* Si dangling bond (backed by two O and one Si) with added CH3 near the interface of SiO2 on Si(001) (model 2), d_int = 0.9 Å (in a-SiO2, from interface #1): r2SCAN (remark: one site in one model; a nearby site is lower; a lower state of another sort isn't counted; the site was built around H, so may be tight; a lower structure may be missing; its depth differs with its charge; not checked against measurements) binding energy with respect to a gas-phase CH3 radical, positive when bound, with charge q = 0 before and after 3.43 eV